Au<sub>3</sub>Cs<sub>8</sub>I<sub>4</sub> (C2/m, No. 12) by r²SCAN+rVV10 -> electron effective mass 1.20 m_e
Ga<sub>3</sub>Ni<sub>12</sub>Si (P4/mmm, No. 123) by r²SCAN + SOC -> anisotropy constant K 0.0095 MJ/m³, MAE 0.0009 meV per magnetic atom
Au<sub>2</sub>In<sub>5</sub>La<sub>4</sub> (P2/m, No. 10), Mössbauer signal from 197Au nuclei by r2SCAN -> Au quadrupole splitting 2.78 mm/s, V<sub>zz</sub> at the Au nucleus 25.9 ×10²¹ V/m², EFG asymmetry parameter η at the Au site 0.24
Ge<sub>3</sub>Ir<sub>2</sub> (R-3c, No. 167) by r2SCAN -> V<sub>zz</sub> at the Ir nucleus -24.1 ×10²¹ V/m², EFG asymmetry parameter η at the Ir site 0.00, magnitude of the Ir quadrupole coupling constant 476 MHz, position of the highest-frequency peak in the iridium NQR spectrum 238 MHz
N<sub>3</sub>NbSr<sub>2</sub> (C2/c, No. 15), niobium self-interstitial, in the growth that favours it most by r²SCAN with HSE06 band edges -> defect formation energy of the -1 charge state for E<sub>F</sub> at the valence band edge 6.40 eV
Cs2CuICl6 (I4/mmm) by r²SCAN+rVV10 shifted to the HSE06 gap -> linear absorption coefficient (direct transitions, 589 nm) 27 per μm
LaMg<sub>2</sub>N<sub>4</sub>Nb (Pmn2<sub>1</sub>, No. 31), niobium monovacancy, in the growth that favours it most by r²SCAN with HSE06 band edges (remark: further charges may be stable) -> defect formation energy of the +3 charge state for E<sub>F</sub> at the valence band edge 1.75 eV
C<sub>10</sub>H<sub>6</sub>Cl<sub>6</sub>HgN<sub>2</sub> (P-4b2, No. 117) by r²SCAN+rVV10 -> V<sub>zz</sub> at the Hg nucleus -12.6 ×10²¹ V/m², EFG asymmetry parameter η at the Hg site 0.06, magnitude of the Hg quadrupole coupling constant 118 MHz, position of the highest-frequency peak in the mercury NQR spectrum 58.9 MHz
CaGeIrO<sub>5</sub> (C2/c, No. 15) by r²SCAN shifted to the HSE06 gap -> linear absorption coefficient (direct transitions, 589 nm) 53 per μm
Er3Si5 on AlGaAs2(110) by r²SCAN with HSE06 band edges (remark: this method failed a lab check: a barrier's change between two contacts on one III–V crystal; this method failed a lab check: a barrier's change between two nitrides or other such compounds on Si or Ge; 4f levels left out) -> n-type Schottky barrier 1.26 eV, p-type Schottky barrier 0.48 eV
Co<sub>8</sub>IrS<sub>8</sub> (Fm-3m, No. 225) by r2SCAN (remark: The state that began with all its spins parallel has lost its moments, and lies 1.9 meV per spin above this order in r2SCAN, which is far less than parallel spins do in the model. So its spins don't follow the model, and none of these values can be relied on) -> site-averaged Co spin moment (incl. induced contributions) 0.38 Bohr magnetons
AlNbO4 (I41md), at 300 K by r2SCAN -> 100 × τ<sub>4ph</sub>⁻¹/τ<sub>total</sub>⁻¹ for heat-carrying modes 18, percentage of lattice thermal conductivity from wave-like tunnelling 20